Simulation summary

## Re2Rb5N6 in C2/c
r2SCAN meta-GGA results
4p-projected electron count per Rb site in the occupied bands: 6.0
centre of gravity of the occupied Rb 4p states with respect to the top of the valence band: -11.17 eV
5d-projected electron count per Re site in the occupied bands: 4.5
centre of gravity of the occupied Re 5d states with respect to the top of the valence band: -4.10 eV
2p-projected electron count per N site in the occupied bands: 4.2
centre of gravity of the occupied N 2p states with respect to the top of the valence band: -2.38 eV

## TlBr2F in C2/m
r2SCAN+rVV10 results
2p-projected electron count per F site in the occupied bands: 5.6
centre of gravity of the occupied F 2p states with respect to the top of the valence band: -2.68 eV

## Zn2IrLa in Cmcm
r2SCAN meta-GGA results
5d-projected electron count per La site in the occupied bands: 2.6
occupied La 5d band centre relative to E_F: -2.69 eV
4f-projected electron count per La site in the occupied bands: 0.3
occupied La 4f band centre relative to E_F: -1.71 eV
5d-projected electron count per Ir site in the occupied bands: 8.4
occupied Ir 5d band centre relative to E_F: -2.47 eV

## SnGaAu4 in C2/m
r2SCAN meta-GGA results
5s-projected electron count per Sn site in the occupied bands: 1.7
occupied Sn 5s band centre relative to E_F: -7.15 eV
5p-projected electron count per Sn site in the occupied bands: 2.7
occupied Sn 5p band centre relative to E_F: -4.16 eV